hexagonal MgAg3Zn3 (space group P63/m, No. 176)
functional: DFT (r2SCAN)
energy of formation: -0.08 eV/atom